Computed values

According to HSE06 on r2SCAN geometries, an O atom (bonded to 1 Ga and 2 Zn at 1.82 to 2.00 Å) in a-GaZnO (Ga:Zn = 1:2) (defect-free, quenched sample 6) (remark: such values missed their lab check; a learned potential made the glass) has a quadrupole coupling C_Q of ¹⁷O of 4.82 MHz. According to harmonic transition-state theory on r2SCAN+rVV10//rev-vdW-DF2, the loss of one F atom from adsorbed SiFI to the Si/Ti-terminated Ti5Si3(0001) surface, leaving SiI* and F* (remark: the same calculation in rev-vdW-DF2 missed its lab check on barriers; run without spin, with rev-vdW-DF2's change with spin added; the program warned about an electronic state; the barrier may be too low, as DFT didn't follow the whole path) has a log10 of the forward rate constant in s⁻¹ (200 °C) of 9.1, a log10 of the forward rate constant in s⁻¹ (300 °C) of 9.8, a log10 of the forward rate constant in s⁻¹ (400 °C) of 10.2 and a log10 of the backward rate constant in s⁻¹ (300 °C, per site at unit coverages) of 2.6. According to ωB97M-V/SMD//B3LYP-D4, aqueous-phase scission of the titanium–oxygen bond in Ti(OH)3-OTi(OH)3 (a molecular model for TiO2) by the OH⁻ ion (1 further explicit water, etchant at 1 mol/L, hydrolysis) (remark: this method missed its lab check; includes the metal's uptake of water; the metal may hold too few waters; with so few waters the separated reactants lie too high, so the etchant seems too reactive; forms with a further bridge, which can be much lower, were left out) has a Gibbs energy of the reactant complex relative to the separated reactants (25 °C) of -64.2 kJ/mol, a Gibbs energy of the transition state relative to the separated reactants (Ti-O breaks, 25 °C) of -35.2 kJ/mol and a Gibbs energy of the product complex relative to the separated reactants (25 °C) of -42.0 kJ/mol. At the r2SCAN on HSE06 geometries level, Al on Hf's site next to Si on Hf's site in HfZrO4 in Pc (polar orthorhombic phase, Hf and Zr in alternate (001) planes, charge 0, spin 1/2, about C1 symmetry, nucleus: O with 1 Hf at 2.05 Å, 1 Al at 2.08 Å, 1 Zr at 2.17 Å and 1 O at 2.19 Å, 2.19 Å from the atom with the most spin) (remark: a lower, rearranged state exists) shows a quadrupole coupling eQVzz/h of ¹⁷O of -3.51 MHz and a net spin on the atom (in its Voronoi cell) of 0.290 electrons. At the r2SCAN molecular dynamics level, the recoil ejection of SiCl from the surface of initially clean asymmetric-dimer Si(100)-p(2×2) with HCl added to a coverage of 1.7 × 10¹⁴ cm⁻² (kick along the outward normal to the group SiCl as a whole, which has 3 Si-Si bonds to the surface and whose Si lies 1.94 Å below the highest atom, 1.18 nm² cell at 0 K, one trajectory after a recoil of 9.443 eV) shows a gain in potential energy (at 9.75 fs) of 0.94 eV, a gain in potential energy (at 20.26 fs) of 2.75 eV, a gain in potential energy (at 33.87 fs) of 4.67 eV, a gain in potential energy (at 49.2 fs) of 5.71 eV, a gain in potential energy (at 66.8 fs) of 6.45 eV and a gain in potential energy (at 91 fs) of 6.78 eV. At the PBEsol on rescaled r2SCAN geometries level, a free-standing 1.08 nm thick (0001) film of Os in P63/mmc (5 atomic layers, with 7.7 H atoms/nm² adsorbed in an ordered layer on the top face, 300 K, current along [11-20]) (remark: not checked against measurements) shows a ballistic conductance per width of 19.5 G₀/nm, a ballistic conductance per cross-sectional area of 1.40 ×10¹⁵ S/m², a ratio to the bulk's ballistic conductance per area of 1.18, a ratio to the bulk's conductivity (at the same constant relaxation time) of 0.844 and a ratio to the clean film's ballistic conductance (along the same crystal direction) of 0.879. According to r2SCAN on HSE06 geometries, a S-for-O substitution adjacent to a Si vacancy defect in α-quartz silica in P3_221, #154 (charge +1, spin 1/2, about C1 symmetry, nucleus: O with 1 S at 1.59 Å and 1 Si at 1.66 Å, 1.59 Å from the atom with the most spin) (remark: this charge is never the stable one; in a test radical the isotropic part was over 25% off the all-electron value) has an isotropic ¹⁷O hyperfine coupling a of -6.46 MHz and an axial ¹⁷O hyperfine coupling b (A∥ = a + 2b) of -11.4 MHz. At the RPBE//r2SCAN+rVV10 level, the reaction O-H* + Ga(acac)3 → O-Ga(acac)2* + Hacac (first ligand exchange) on hydroxylated β-Ga2O3(010), with 5.8 terminal OH and 5.8 bridging OH per nm² (1.37 nm² cell) (remark: r2SCAN+rVV10 missed its lab check on barriers) shows an activation barrier (from the adsorbed state) of 1.61 eV, a transition-state energy (relative to the separated reactants) of 2.26 eV and a reverse barrier (from the adsorbed state) of 0.57 eV.